Simulation summary

Compound; Case; Functional; Remark; Result
aqueous equilibrium [Ni(C2H3O2)2(H2O)3] + C2H3O2⁻ ⇌ [Ni(C2H3O2)3(H2O)3]⁻; ligand, in any protonation state: acetate; r2SCAN-D4/SMD//B3LYP-D4 with 12 explicit outer waters; "the same calculation in ωB97M-V/SMD missed its lab check; the method's mean absolute error on like measurements is 2.9 log units"; log10 of the stability constant at 25 °C 2.9
amorphous In-Ga oxide (In:Ga = 2:1); "O atom (bonded to 2 In and 1 Ga; 3.49 Å from the defect) at an O vacancy holding one H (charge -1; as H on metal; the missing O was bonded to 4 In; nearest metals In at 2.0 Å, In at 2.2 Å, In at 2.4 Å, In at 2.6 Å and Ga at 3.4 Å)"; LAK on r2SCAN geometries; "such values missed their lab check; a learned potential made the glass; it may ionize in a larger cell; metals trap two of the electrons, and in HSE06 such forms are almost never as stable as charge +1; includes a lasting rearrangement of the glass"; ¹⁷O quadrupole coupling constant (C_Q) 3.18 MHz